Computed values

| formula | system | method | remark | result |
|---|---|---|---|---|
| amorphous In-Ga-Zn-O (In:Ga:Zn = 10:1:1) | In atom (bonded to 5 O at 2.07 to 2.28 Å), defect-free, quenched sample 5 | r2SCAN | such values missed their lab check, which had only other elements; a learned potential made the glass | quadrupole coupling constant C_Q of ¹¹⁵In 267 MHz; asymmetry η<sub>Q</sub> of the quadrupole coupling tensor 0.02 |
| amorphous In-Ga oxide (In:Ga = 1:1) | In atom (bonded to 5 O and 1 H; to 6 O without the defect; 2.02 Å from the defect) at an O vacancy with one H 3.2 Å away (charge -1; as H on metal; the missing O was bonded to 3 In and 1 Ga; the metals nearest to the vacant site are Ga at 1.7 Å, In at 1.8 Å, In at 2.5 Å, Ga at 3.6 Å and Ga at 3.7 Å) | LAK on r2SCAN geometries | such values missed their lab check, which had only other elements; a learned potential made the glass; metals trap two of the electrons, and in HSE06 such forms are almost never as stable as charge +1 | quadrupole coupling constant C_Q of ¹¹⁵In -253 MHz |
| a-InGaO (In:Ga = 1:5) | In atom (bonded to 5 O; 3.21 Å from the defect) at an O vacancy with one H 2.2 Å away (charge -1; as H on metal; the missing O was bonded to 3 Ga; the metals nearest to the vacant site are Ga at 1.5 Å, Ga at 1.6 Å, Ga at 2.2 Å, In at 3.2 Å and Ga at 3.4 Å) | LAK on r2SCAN geometries | such values missed their lab check, which had only other elements; a learned potential made the glass; metals trap two of the electrons, and in HSE06 such forms are almost never as stable as charge +1; the sign means little, as η is near 1 | quadrupole coupling constant C_Q of ¹¹⁵In -268 MHz |
| In<sub>2</sub>O<sub>3</sub> in the amorphous phase | In atom (bonded to 5 O; to 6 O without the defect; 2.47 Å from the defect) at an O vacancy holding one H (charge +1; as H on metal; the missing O was bonded to 4 In; nearest metals In at 2.3 Å, In at 2.4 Å, In at 2.5 Å, In at 2.6 Å and In at 3.5 Å) | HSE06 on r2SCAN geometries | such values missed their lab check, which had only other elements; a learned potential made the glass | quadrupole coupling constant C_Q of ¹¹⁵In 283 MHz |
| amorphous In-Ga-Zn-O (In:Ga:Zn = 3:1:1) | In atom (with a share of the trapped electrons; neighbours O at 2.15, 2.17, 2.20, 2.21 and 2.39 Å; nearest metal In at 2.87 Å; 6.51 Å from the defect) at interstitial H (charge -1; as a hydroxyl; nearest metals Ga at 2.4 Å, Ga at 2.4 Å, In at 3.0 Å, In at 3.0 Å and Zn at 3.3 Å) | r2SCAN | such values missed their lab check, which had only other elements; a learned potential made the glass; metals trap two of the electrons, and in HSE06 such forms are almost never as stable as charge +1; includes a lasting rearrangement of the glass | quadrupole coupling constant C_Q of ¹¹⁵In -108 MHz; asymmetry η<sub>Q</sub> of the quadrupole coupling tensor 0.60 |
| amorphous In-Ga-Zn-O (In:Ga:Zn = 5:1:3) | In atom (bonded to 6 O; 3.01 Å from the defect) at an O vacancy with one H 3.7 Å away (charge +1; as H on metal; the missing O was bonded to 3 In and 1 Zn; the metals nearest to the vacant site are Zn at 1.6 Å, In at 2.1 Å, In at 2.6 Å, Zn at 3.0 Å and In at 3.0 Å) | LAK on r2SCAN geometries | such values missed their lab check, which had only other elements; a learned potential made the glass | quadrupole coupling constant C_Q of ¹¹⁵In 187 MHz |
| a-InGaO (In:Ga = 2:1) | In atom (bonded to 6 O; 2.07 Å from the defect) at an O vacancy (charge +2; the missing O was bonded to 2 In and 1 Ga; nearest metals In at 2.0 Å, In at 2.1 Å, Ga at 2.4 Å, In at 2.9 Å and Ga at 3.4 Å) | LAK on r2SCAN geometries | such values missed their lab check, which had only other elements; a learned potential made the glass; includes a lasting rearrangement of the glass | quadrupole coupling constant C_Q of ¹¹⁵In 173 MHz |
| amorphous In-Ga-Zn-O (In:Ga:Zn = 3:2:1) | In atom (bonded to 5 O; to 6 O without the defect; 2.28 Å from the defect) at an O vacancy (charge +2; the missing O was bonded to 3 In; nearest metals In at 2.0 Å, In at 2.3 Å, In at 2.4 Å, Ga at 3.1 Å and Ga at 3.4 Å) | LAK on r2SCAN geometries | such values missed their lab check, which had only other elements; a learned potential made the glass | quadrupole coupling constant C_Q of ¹¹⁵In -188 MHz |
| a-InZnO (In:Zn = 1:2) | In atom (bonded to 6 O at 2.09 to 2.36 Å), defect-free, quenched sample 5 | HSE06 on r2SCAN geometries | such values missed their lab check, which had only other elements; a learned potential made the glass; the sign means little, as η is near 1 | quadrupole coupling constant C_Q of ¹¹⁵In 247 MHz |
| a-InGaO (In:Ga = 3:1) | In atom (bonded to 5 O; 3.11 Å from the defect) at interstitial H (charge -1; as H on metal; nearest metals Ga at 1.6 Å, In at 2.4 Å, In at 3.1 Å, In at 3.3 Å and Ga at 3.6 Å) | HSE06 on r2SCAN geometries | such values missed their lab check, which had only other elements; a learned potential made the glass; usually not the lowest form at this charge; includes a lasting rearrangement of the glass; the sign means little, as η is near 1 | quadrupole coupling constant C_Q of ¹¹⁵In -218 MHz |
| amorphous In-Ga-Zn-O (In:Ga:Zn = 2:3:1) | In atom (bonded to 6 O; 3.87 Å from the defect) at interstitial H (charge -1; as H on metal; nearest metals Ga at 1.6 Å, In at 2.0 Å, Zn at 3.0 Å, Ga at 3.1 Å and In at 3.5 Å) | HSE06 on r2SCAN geometries | such values missed their lab check, which had only other elements; a learned potential made the glass; usually not the lowest form at this charge; includes a lasting rearrangement of the glass; the sign means little, as η is near 1 | quadrupole coupling constant C_Q of ¹¹⁵In -137 MHz |
| amorphous In-Ga-Zn-O (In:Ga:Zn = 4:1:1) | In atom (with a share of the trapped electrons; neighbours O at 2.10, 2.13, 2.30 and 2.34 Å; nearest metal In at 3.08 Å; 1.76 Å from the defect) at an O vacancy (charge 0; the missing O was bonded to 4 In; nearest metals In at 1.8 Å, In at 2.0 Å, In at 2.4 Å, In at 2.7 Å and In at 3.6 Å) | LAK on r2SCAN geometries | such values missed their lab check, which had only other elements; a learned potential made the glass; it may ionize in a larger cell; the sign means little, as η is near 1 | quadrupole coupling constant C_Q of ¹¹⁵In 160 MHz; asymmetry η<sub>Q</sub> of the quadrupole coupling tensor 0.55 |
| a-InZnO (In:Zn = 1:1) | In atom (with a share of the trapped electrons; neighbours O at 2.10, 2.17, 2.24, 2.37 and 2.49 Å; nearest metal In at 3.07 Å; 1.82 Å from the defect) at an O vacancy with one H 2.2 Å away (charge -1; as H on metal; the missing O was bonded to 2 In and 1 Zn; the metals nearest to the vacant site are In at 1.6 Å, In at 1.8 Å, Zn at 2.3 Å, In at 3.2 Å and In at 3.3 Å) | LAK on r2SCAN geometries | such values missed their lab check, which had only other elements; a learned potential made the glass; the structure isn't a minimum in HSE06; it may ionize in a larger cell; metals trap two of the electrons, and in HSE06 such forms are almost never as stable as charge +1 | quadrupole coupling constant C_Q of ¹¹⁵In -230 MHz; asymmetry η<sub>Q</sub> of the quadrupole coupling tensor 0.85 |
| a-InZnO (In:Zn = 5:1) | In atom (bonded to 5 O; to 6 O without the defect; 2.65 Å from the defect) at an O vacancy (charge 0; the missing O was bonded to 4 In; nearest metals In at 1.9 Å, In at 2.3 Å, In at 2.5 Å, In at 2.7 Å and Zn at 3.1 Å) | HSE06 on r2SCAN geometries | such values missed their lab check, which had only other elements; a learned potential made the glass; it may ionize in a larger cell | quadrupole coupling constant C_Q of ¹¹⁵In 289 MHz |
| amorphous In-Zn oxide (In:Zn = 2:1) | In atom (bonded to 6 O; 3.78 Å from the defect) at interstitial H (charge -1; as a hydroxyl; nearest metals Zn at 2.4 Å, Zn at 2.5 Å, In at 2.7 Å, In at 2.8 Å and In at 3.0 Å) | HSE06 on r2SCAN geometries | such values missed their lab check, which had only other elements; a learned potential made the glass; metals trap two of the electrons, and in HSE06 such forms are almost never as stable as charge +1; includes a lasting rearrangement of the glass | quadrupole coupling constant C_Q of ¹¹⁵In -269 MHz |
| amorphous In-Ga-Zn-O (In:Ga:Zn = 2:1:3) | In atom (bonded to 6 O; 3.55 Å from the defect) at an O vacancy (charge +2; the missing O was bonded to 1 Ga and 3 Zn; nearest metals Zn at 2.2 Å, Ga at 2.2 Å, Zn at 2.2 Å, Zn at 2.6 Å and Ga at 3.2 Å) | LAK on r2SCAN geometries | such values missed their lab check, which had only other elements; a learned potential made the glass; includes a lasting rearrangement of the glass | quadrupole coupling constant C_Q of ¹¹⁵In 193 MHz |